formula, space group, functional, result
LiCaMnF6, C2/c, r2SCAN+U shifted to the HSE06 gap, principal refractive index at 589 nm (axis inclined 29° to c) 1.47; refractive index along the b axis at 589 nm 1.48; refractive index at 589 nm in a direction 30° from the a axis 1.53
CaFeGaO4, Cmcm, r2SCAN+U, max. atomic-sphere spin moment m_s 3.78 μB
La2MgIr3Sb4, P-4m2, r2SCAN, ⟨V_Bader⟩(La) 22.9 Å³; ⟨V_Bader⟩(Mg) 6.2 Å³; ⟨V_Bader⟩(Ir) 25.6 Å³; ⟨V_Bader⟩(Sb) 24.6 Å³
Rb4Ag3F10, I4/mmm, r2SCAN, compression modulus 52 GPa
Ca3LaCr2Ti2O12, P1, r2SCAN+U, net spin moment 0.0 Bohr magnetons per atom
BiCoFeO5, Pbam, r2SCAN+U, average volume per atom 11 Å^3/atom
La2RuAl3, R-3m, r2SCAN, EFG tensor eigenvalue V_zz for La 7.83 ×10²¹ V/m²; lanthanum electric field gradient (EFG) asymmetry parameter 0.00; La quadrupolar coupling magnitude 39.0 MHz; position of the highest-frequency peak in the lanthanum NQR spectrum 8.36 MHz; EFG tensor eigenvalue V_zz for Ru 3.10 ×10²¹ V/m²; ruthenium electric field gradient (EFG) asymmetry parameter 0.00
Mg2Ni2PtZn5, P4/mbm, r2SCAN, average volume per atom 14 Å^3/atom